Computed values

Q: What does AM05 give for the (101) facet of tetragonal RuNi (space group #123) (8.5 Å slab) (remark: doubtful: it includes the strain energy of another functional's geometry)?
A: The E_surf is 2.6 J/m².

Q: What does r2SCAN give for the (110) surface of LaOBiTe2 (space group P4/nmm) (8.5 Å film)?
A: The E_surf is 0.4 J/m².

Q: What does r2SCAN give for the (11-20) facet of aluminum nitride (7.8 Å slab) (remark: doubtful: it includes the strain energy of another functional's geometry)?
A: The E_surf is 2.5 J/m².

Task: estimate the PBEsol result for the (001) surface of PtPdTe4 (space group P21/c) (13.3 Å film).
Answer: E_surf 0.4 J/m²

Q: What does PBEsol give for the (100) facet of monoclinic ordered RuGe₀.₅Si₀.₅ (space group #4) (14.3 Å slab)?
A: The E_surf is 2.0 J/m².

Q: What does SevenNet-0 (machine-learned potential) give for the (11-20) surface of AlNb2 (space group P63/mmc) (4.6 Å film)?
A: The E_surf is 1.9 J/m².

Q: What does PW91 give for the (100) facet of tetragonal Al₅Cd₂ (space group #139) (7.4 Å slab) (remark: doubtful: it includes the strain energy of another functional's geometry)?
A: The E_surf is 0.7 J/m².

Task: estimate the PBE result for the (100) surface of MoRuGe2 (space group P21) (4.9 Å film) (remark: doubtful: it includes the strain energy of another functional's geometry).
Answer: E_surf 1.6 J/m²

Task: estimate the SevenNet-0+D3(BJ) (machine-learned potential) result for the (100) facet of PbFCl-type BaFI (9.2 Å slab).
Answer: E_surf 0.4 J/m²

Task: estimate the PBE result for the (100) facet of orthorhombic manganese arsenide (space group #62) (8.1 Å slab) (remark: doubtful: it includes the strain energy of another functional's geometry).
Answer: E_surf 1.4 J/m²

Q: What does PET-OMat-S (machine-learned potential) give for the (111) facet of palladium (8.9 Å slab)?
A: The E_surf is 1.3 J/m².
In the lab, Pd (fcc, Fm-3m) shows a mean surface energy of 2.1 J/m².

Task: estimate the PET-OMat-S (machine-learned potential) result for the (010) facet of monoclinic VNbO₅ (space group #8) (3.7 Å slab).
Answer: E_surf 0.5 J/m²

Task: estimate the PBE result for the (010) facet of orthorhombic GaIn₂AsSb₂ (space group #44) (20.2 Å slab).
Answer: E_surf 0.4 J/m²

Q: What does PBEsol give for the (110) facet of tetragonal Pt₅CoFe₄ (space group #123) (3.8 Å slab)?
A: The E_surf is 2.5 J/m².

Task: estimate the RPBE result for the (100) surface of Nb2VN3 (space group Pmn21) (4.4 Å film) (remark: doubtful: it includes the strain energy of another functional's geometry).
Answer: E_surf 2.6 J/m²

Q: What does PBE give for the (10-10) facet of trigonal diniobium carbide (space group #164) (21.7 Å slab)?
A: The E_surf is 3.0 J/m².